Fe2CoNi3 (space group C2), (100) surface, 4.1 Å film / MEAM (force field) / specific surface energy 1.88 J m⁻²
monoclinic Rb2Li2SeS (space group #11), neutral S vacancy defect, 24-atom supercell, referenced to the pure elements / PET-MAD-S 1.6 (machine-learned potential) / E_f 5.52 eV
tetragonal Sc2PBr3 (space group #123), Se incorporated on the P sublattice, 1 out of 4 / PET-OMAD-S (machine-learned potential) / substitution energy -1.67 eV
orthorhombic Ag2CuAl2 (space group #71), (010) slab, 3.9 Å thick film / SevenNet-l3i5 (machine-learned potential) / specific surface energy 1.13 J m⁻²
orthorhombic SnGe3O8 (space group #65), neutral Ge vacancy defect (site 1 of 2), 24-atom simulation cell / GGA-PBE / calculated largest energy gap near the Fermi level 1.544 eV / calculated E_gap (HOMO-LUMO) 0.000 eV
In2PSb (space group P-4m2), Si substituting for Sb, 1 in 8 / GGA-PBEsol / substitution energy 0.89 eV
trigonal Si2CGe (space group #156), (11-20) slab, 8.5 Å thick film / GGA-PBEsol / specific surface energy 0.37 J m⁻²
PtSb2 (space group P-3m1), (10-10) surface, 6.9 Å film / optB88-vdW / density of states within about 0.2 eV of the Fermi energy 0.673 states/eV per atom
Zr2TiSe6, freestanding sheet / HSE06 / conduction band minimum below the vacuum level 5.06 eV
rhombohedral Si4C (space group #160), (11-20) slab, 5.2 Å thick film / GGA-PBEsol / density of states within about 0.2 eV of the Fermi energy 0.157 states/eV per atom
rhombohedral PbSiGe2 (space group #160), (11-20) slab, 8.3 Å thick film / GGA-PBEsol / mean distance to the closest neighbouring atom 2.489 Å / extent of the slab's atomic coordinates along the surface normal 7.568 Å / minimum interatomic distance 2.406 Å
orthorhombic HfSn3Si2Ge2O16 (space group #25) / GGA-PBE / CBM effective mass 0.25 m_0